Calculated properties

DD-RSH-CAM gives interstitial C (C_i) in rhombohedral Bi3SbTe6 in R-3m (an ordered alloy) a distance from the C atom to its nearest neighbour, Sb (charge +4) of 2.20 Å, a distance from the C atom to its nearest neighbour, Te (charge +1) of 2.07 Å and a distance from the C atom to its nearest neighbour, Te (charge -2) of 2.11 Å.